First-principles data

Crystal  Symmetry  System  Functional  Result
C22H14N2O2S  C2/c  biaxially strained by +0.8% in the (100) plane  r²SCAN+D4  energy relative to the unstrained structure 0.061 meV/atom; average in-plane stress (tensile positive) 0.124 GPa
Cs2NbI6  Fm-3m  biaxially strained by -2.4% in the (110) plane  PBEsol  energy relative to the unstrained structure 3.871 meV/atom; average in-plane stress (tensile positive) -0.656 GPa
In7GaSb8  P-4m2  -0.8% [110] uniaxial strain  PBEsol  energy relative to the unstrained structure 0.192 meV/atom; uniaxial tensile stress (negative in compression) -0.261 GPa
CsBiSSe  R3m  (0001) in-plane biaxial strain of +1.6%, no out-of-plane cell relaxation  PET-OMat-S (machine-learned potential)  energy relative to the unstrained structure 3.831 meV/atom; average in-plane stress (tensile positive) 1.129 GPa